Calculations on manganese aluminum (Pm-3m, no. 221) with PBE yield a computed band gap of 0.00 eV.